First-principles data

Task: estimate the ωB97X-D3(BJ) result for gaseous TaClBr4⁺ (doublet, rearranged, cation of: tetrabromochlorotantalum).
Answer: tantalum–chlorine distance 2.233 angstrom and d_min(Ta–Br) 2.350 angstrom

Task: estimate the r2SCAN result for GaN (P63mc) (wurtzite-type, uniaxial tension along [2-1-10] superimposed on a constant 4 GPa hydrostatic pressure, other stresses relaxed, stress and strain excluding the hydrostatic preload).
Answer: true tensile stress at 15% strain 33.1 GPa, true tensile stress at 17.5% strain 36.0 GPa, true tensile stress at 20% strain 38.3 GPa, true tensile stress at 22.5% strain 39.3 GPa, true tensile stress at 23.8% strain 39.5 GPa and true tensile stress at 25% strain 39.4 GPa

Task: estimate the r2SCAN-D4//ωB97X-D3(BJ) result for the reactant complex of the gas-phase protolysis MoO2Cl2 + HN(CH3)2 → MoO2(N(CH3)2)Cl + HCl (singlet state) (remark: not checked against measurements).
Answer: ΔH(298 K) relative to separated reactants -90.0 kJ/mol

Task: estimate the r2SCAN result for an O atom (bonded to 3 In and 1 Ga; 3.81 Å from the defect) at an O vacancy holding one H (charge -1; as H on metal; the missing O was bonded to 3 In; nearest metals In at 1.6 Å, In at 2.1 Å, In at 2.2 Å, Ga at 2.9 Å and Ga at 3.5 Å) in amorphous InGaZnO4 quenched at 3 K/ps (remark: not checked against measurements; a learned potential made the glass; metals trap two of the electrons, and in HSE06 such forms are almost never as stable as charge +1; without the cell's charged background, about 0.2 eV higher per unit of positive charge; with the core hole its sign may differ).
Answer: initial-state contribution to the O 1s binding energy shift from the average over O atoms in the defect-free film -0.26 eV and initial-state ΔBE(O 1s) vs. the same atom without the defect -0.25 eV

Q: What does transition-state theory on r2SCAN+rVV10 give for the reaction Ru(tmm)(CO)3 → Ru(tmm)(CO)2* + CO* (Ru(tmm)(CO)3 = tricarbonyl(trimethylenemethane)ruthenium) at a full inhibitor layer of acetylacetone (enol) (bound by Hacac → C5H7O2* + ½ H2; 2.5 per nm²) on Ru (0001), bare (1.57 nm² periodic slab, gas held at 10 Pa) (remark: not checked against measurements; from a constrained structure, not a true saddle; the inhibitors move aside, over an unknown barrier; the top may be a constrained point on the way into the layer; with estimated vibrations)?
A: The kB T² d ln k/dT for the reaction from the adsorbed state at 250 °C is 0.77 eV, the log10 of the forward prefactor in s⁻¹ at 250 °C, with the adsorbed state as the initial state is 12.8, the common logarithm of the forward reaction rate coefficient (per second, from the adsorbed state) at 250 °C is 5.4, the log10 of the backward rate constant (s⁻¹) at 250 °C is -13.6 and the log10 of the probability of reaction per gas-surface collision at 250 °C is -7.3.

Task: estimate the ωB97M-V//r2SCAN+rVV10 result for the reaction O-H* + O-Zr(NMe2)3* → (O)2Zr(NMe2)2* + HNMe2 (later ligand exchange; following O-H* + Zr(NMe2)4 → O-Zr(NMe2)3* + HNMe2; the grafted Zr is bonded to two O of the surface) on hydroxylated ZrO2 (monoclinic) (-111), 4.5 bridging OH/nm^2 (periodic surface cell, 1.33 nm²) (remark: r2SCAN+rVV10 missed its lab check on barriers).
Answer: forward reaction barrier, Ea,fwd 1.39 eV and reverse barrier from the adsorbed products 0.66 eV

Q: What does ωB97M-V//ωB97X-D3(BJ) give for the breakup of the free negative ion ZrCl3⁻ into ZrCl2 and Cl⁻ fragments (remark: not checked against measurements; a ground state's spin is unsure)?
A: The fragmentation energy at 0 K is 3.10 eV.

Q: What does B2GP-PLYP-D3(BJ)//ωB97X-D3(BJ) give for the gas-phase ion-pair formation e⁻ + TiCl(OEt) → TiCl⁻ + OEt⁺ (rearranged) + e⁻ (remark: not checked against measurements)?
A: The reaction threshold energy from thermochemistry at 0 K is 10.11 eV.

Task: estimate the r2SCAN on r2SCAN+rVV10 geometries result for a Zn atom (in C2H5Zn; bonded to C, and to Ge of the surface) of reacted ZnEt2 (split into C2H5Zn (on Ge) and C2H5 (on Si)) on Si0.5Ge0.5(100)-2×1 with 1 ML of H (one on every dimer atom) (adsorbate coverage of 0.82 per nm²) (remark: one random arrangement of the alloy; other products may be lower).
Answer: net Bader charge of the zinc atom in the ground state 0.58 e, Bader charge on core-ionised Zn, counting the hole's positive charge 0.94 e and number of electrons gained by the adsorbate on core-hole formation from Bader analysis, which overestimates the charge transfer 0.48

Task: estimate the PBE0-D3(BJ) on r2SCAN+rVV10 geometries result for one triplet O2 molecule in Si36F8O68 model of FSG (SiOF) containing 7 atom % F (one amorphous cell, at the diffusion path's bottleneck, nearest atom 2.51 Å from its center in the gas-free matrix, minimum penetrant–matrix distance O–F 2.64 Å) (remark: not checked against measurements; the glass is a bond-switching model; the search can miss sites where the gas takes an electron or reacts).
Answer: permeation barrier (highest point on the lowest-barrier path through the glass, relative to the free gas) 0.13 eV and energy barrier for diffusion along the easiest path through the glass (highest point minus lowest-energy site) 0.32 eV

Task: estimate the HSE06 result for N on the O site next to C on the O site in α-quartz SiO2 (charge 0, spin 1/2, about C1 symmetry, nucleus: Si with 3 O at 1.61 to 1.63 Å and 1 N at 1.76 Å, 2.94 Å from the atom with the most spin) (remark: the isotropic part lacks core polarization).
Answer: smallest-magnitude principal value of the ²⁹Si hyperfine tensor -5.59 MHz, ²⁹Si A-tensor principal component of second-largest magnitude -6.29 MHz and largest-magnitude principal component of A(²⁹Si) -12.9 MHz

Q: What does RPBE//rev-vdW-DF2 give for MoF5(ads) on B-precovered Mo(110) with an B areal density of 23.2 × 10^14 cm⁻² (cell cross-section 1.12 nm^2) (remark: the same calculation in rev-vdW-DF2 missed its lab check on clean surfaces; a ligand has nearly left the adsorbed molecule; an adsorbed state may be short-lived; it may split as it lands)?
A: The shift in adsorption energy vs. the clean surface (positive if weaker) is 1.69 eV.

Q: What does transition-state theory on rev-vdW-DF2//r2SCAN+rVV10 give for the reaction O-H* + Hf(NMe2)4 → O-Hf(NMe2)3* + HNMe2 (Hf(NMe2)4 = tetrakis(dimethylamido)hafnium) at a full inhibitor layer of hexamethyldisilazane (bound by SiMe3(NHSiMe3) + H* → SiC3H9* + SiC3H11N; 2.5 per nm²), less one molecule per cell, on amorphous HfO2 with 6.7 OH per nm² (1.19 nm² cell, gas at 10 Pa) (remark: not checked against measurements; from a constrained structure, not a true saddle; one patch of a glass that a learned potential made; the top may be a constrained point on the way into the layer; with estimated vibrations)?
A: The kB T² d ln k/dT for the reaction from the adsorbed state at 250 °C is 0.35 eV, the common logarithm of the forward reaction rate coefficient (per second, from the adsorbed state) at 250 °C is 8.7 and the log10 of the probability of reaction per gas-surface collision at 250 °C is -4.3.

Q: What does HISS give for nitrogen incorporated in place of oxygen in an amorphous In-Zn-O network (In-to-Zn ratio of 1 to 3) (site: O, original bond lengths: O–Zn 1.92 and 2.15 Å, O–In 2.17 and 2.43 Å) (remark: a learned potential made the glass; not checked against measurements, and a related check on crystals missed; one site in one model; includes a lasting rearrangement of the glass)?
A: The Ec − ε(+/−) is 1.08 eV and the ε(+/−) − Ev is 1.87 eV.

Task: estimate the HSE06 on r2SCAN+rVV10 geometries result for polar orthorhombic (Pca21) HfO2 with Gd on 6.25% of the cation sites and Nb on 6.25% of the cation sites (stress-free, one quasi-random Hf28Gd2Nb2O64 cell, uniform polarization reversal with the polar and spacer layers swapping roles) (remark: another path to the same state is lower; 4f levels left out).
Answer: theoretical band-gap energy (at the transition state) 5.07 eV

Task: estimate the PW6B95-D3(BJ)//ωB97X-D3(BJ) result for the gas-phase adduct of Ga(CH3)3 with N2H4 preceding protonolysis to Ga(NH2NH)(CH3)2 and CH4 (singlet state) (remark: not checked against measurements).
Answer: ΔH(298 K) relative to separated reactants -69.4 kJ/mol

Q: What does r2SCAN+rVV10 + spin-orbit coupling give for Cr_Mo–V_Te complex in free-standing monolayer 2H-MoTe2 (remark: such values missed their lab check)?
A: The ε(+/0) − Ev is 0.01 eV, the Ec − ε(+/0) is 1.03 eV, the ε(+1/0) vs. vacuum is -4.93 eV, the ε(0/−) − Ev is 0.72 eV, the Ec − ε(0/−) is 0.32 eV and the ε(0/-1) vs. vacuum is -4.23 eV.

Task: estimate the optB88-vdW//rev-vdW-DF2 result for Al(CH3)2F adsorbed on Al/Rh-terminated RhAl(110) (remark: the same calculation in rev-vdW-DF2 missed its lab check on binding energies).
Answer: ΔG of adsorption at 200 °C and a pressure of 10 Pa, harmonic adsorbate model -0.26 eV, ΔG of adsorption at 300 °C and a pressure of 10 Pa, harmonic adsorbate model 0.03 eV and ΔG of adsorption at 400 °C and a pressure of 10 Pa, harmonic adsorbate model 0.31 eV

Q: What does rev-vdW-DF2 give for the reaction SiFI3* → SiI3* + F* on Si-terminated NbSi2(10-12) (remark: not checked against measurements)?
A: The energy of reaction with all species adsorbed separately is -0.92 eV.

Q: What does r2SCAN-D4//ωB97X-D3(BJ) give for gaseous P(SH) (name: (sulfanyl)phosphorus) (remark: not checked against measurements; a ground state's spin is unsure)?
A: The vertical ionization potential is 8.47 eV, the adiabatic ionisation potential (AIP) is 8.37 eV, the vertical EA is 1.20 eV and the adiabatic electron affinity Eea is 1.29 eV.

Task: estimate the r2SCAN on HSE06 geometries result for a missing Sn atom in rutile SnO2 (P42/mnm) (charge -1, spin 1/2, about C1 symmetry, nucleus: O with 1 O at 1.31 Å and 2 Sn at 2.25 to 2.26 Å, 1.31 Å from the atom with the most spin) (remark: the state is in doubt; in a test radical the isotropic part was over 25% off the all-electron value).
Answer: ¹⁷O isotropic hyperfine coupling constant -53.6 MHz and anisotropic ¹⁷O hyperfine coupling constant b (A∥ = a + 2b) -60.3 MHz

Q: What does optB88-vdW//rev-vdW-DF2 give for the reaction W((CH3)3CN)* + O* → W(CH3C(CH2)(CH3)N)* + OH* on W(110) (remark: this method puts whole depositions too far uphill; a bond is so stretched that an adsorbate may be little more than its pieces; a ligand is bound by another atom than usual)?
A: The energy of reaction with all species adsorbed separately is 1.12 eV.

Task: estimate the ωB97M-V//ωB97X-D3(BJ) result for the gas-phase dissociative ionization e⁻ + MoCl2Br → MoClBr⁺ + Cl + 2 e⁻ (remark: not checked against measurements).
Answer: reaction threshold energy from thermochemistry at 0 K 12.52 eV

Q: What does HISS give for interstitial H near the interface of pseudomorphic Al0.5Ga0.5N on GaN(0001) (2.4 Å into the Al0.5Ga0.5N from interface 1, the Ga face, (0001), of GaN against Al0.5Ga0.5N, bonded to 1 N at charge +1, bonded to 2 Al + 1 Ga at charge -1) (remark: one site in one model; its depth differs with its charge; the same calculation in HSE06 missed its lab check)?
A: The (+1/-1) charge transition level above the VBM of GaN is 3.26 eV.